Calculated properties

compound, case, method, remark, BE(Mo 3d5/2) relative to the Fermi edge with single-line experimental calibration [eV], ΔBE(Mo 3d5/2) vs. the substrate peak [eV], ΔBE_initial(Mo 3d5/2) vs. substrate peak [eV], final-state component of the Mo 3d5/2 CLS (referenced to the substrate line) [eV]
clean Mo(110), "surface Mo atom (bonded to 10 Mo, and to O of the adsorbate; 0.1 Å above the adsorbate-free surface's top heavy atom; one of 3 alike) beside reacted MoO2Cl2 (split into ClMo (on Mo), 2 × O (on Mo) and Cl (on Mo)), areal coverage of 0.89 per square nanometer", r²SCAN ΔSCF on r²SCAN+rVV10 geometries, "its lab check passed, but had no case like this; other products may be lower", 227.99, 0.09, 0.23, -0.14